Computed values

formula & space group & system & functional & remark & result \\
\hline
LiBr & - & (11-20) film, about 8 Å thick & HSE06 hybrid DFT & - & valence band maximum below the vacuum level 8.00 eV \\
FePd₈CuNi & Cm, no. 8 & - & N12 & - & magnetic moment 0.55 μB per atom \\
Si4CGe3 & P3m1 & (11-20) surface, 5.5 Å film & r2SCAN meta-GGA & - & WF 4.96 eV \\
Sr4IrO6 & R-3c & - & DFT (PBEsol) & - & max. atomic spin moment m_s 0.485 μB \\
K₂SnTeO₆ & R3, no. 146 & neutral vacant O site (Va_O) (site 2 of 2), periodic cell with 30 atoms & HSE06 hybrid DFT & - & mean radial displacement of the defect's first coordination shell (positive outward) 0.112 Å; maximum displacement of a host atom from its unrelaxed position 0.367 Å \\
ordered Sn₀.₁₂₅Ge₀.₂₅Si₀.₆₂₅ & P3m1, no. 156 & Si-site Co (Co_Si) (site 4 of 10), 1-in-30 replacement & r2SCAN meta-GGA & - & density of states N(E) averaged over approximately E_F ± 0.4 eV 0.135 states/eV per atom \\
Heusler MnCo₂Ge & - & Co-site In (In_Co), 1-in-16 replacement & DFT-LDA & doubtful: the average over energy may be far from the value at the Fermi level itself, and can even change the other way & near-E_F spin polarization 2.90 % \\
K3F2Br & Immm & (010) surface, 13.1 Å film & DFT (PBEsol) & - & calculated band gap E_g 3.90 eV \\
ordered Sr₀.₅Ca₀.₅AuGa & P3̄m1, no. 164 & (112̄0) surface, slab thickness = 9.1 Å & rev-vdW-DF2 & - & density of states N(E) averaged over approximately E_F ± 0.2 eV 0.567 states/eV per atom \\
Na₃ErCl₆ & P2₁/c, no. 14 & (010) surface, slab thickness = 3.6 Å & HSE06 hybrid DFT & - & valence band maximum below the vacuum level 7.46 eV \\
Ti6Bi2N & P-3m1 & (0001) surface, 9.6 Å film & HSE06 hybrid DFT & - & density of states N(E) averaged over approximately E_F ± 0.2 eV 0.631 states/eV per atom \\
CoNiCu & P4mm, no. 99 & (110) surface, slab thickness = 5.2 Å & optB88-vdW & - & magnetic moment 0.82 μB per atom \\